Computed values

According to PBE0-D3(BJ)//ωB97X-D3(BJ), the gas-phase dissociation YO(OH) → YO + OH (remark: not checked against measurements) has a bond dissociation energy at 0 K of 4.46 eV.